The reaction N-H* + MgCp2 → N-Mg(C5H5)* + CpH (first ligand exchange) on Si(100)-2×1 slab with one NH2 on every dimer atom on one side of the row and one H on every dimer atom on the other (lateral cell size 1.18 nm²) was studied in transition-state theory on r2SCAN+rVV10 (remark: this method missed its lab check on barriers), where its log10 of the rate constant of crossing the barrier in s⁻¹ (from the adsorbed state, 100 °C) equals 3.5, its log10 of the rate constant of crossing the barrier in s⁻¹ (from the adsorbed state, 200 °C) equals 5.5, its log10 of the rate constant of crossing the barrier in s⁻¹ (from the adsorbed state, 300 °C) equals 6.8 and its log10 of the rate constant of crossing the barrier in s⁻¹ (from the adsorbed state, 400 °C) equals 7.8. Within transition-state theory on r2SCAN+rVV10, the reaction Si2H6(g) → SiH3* + SiH3* (dissociative adsorption) at the two atoms of one dimer (bare Si and bare Si) on otherwise H-covered Si(001)-2×1, with one P atom in the nearest like top site that isn't bonded to the site (no H on P, 2.36 nm² cell) (remark: this method missed its lab check on barriers) is found to have a log10 of the rate constant of crossing the barrier in s⁻¹ (from the adsorbed state, 800 °C) of 10.5 and a log10 of the rate constant of crossing the barrier in s⁻¹ (from the adsorbed state, 1000 °C) of 10.8.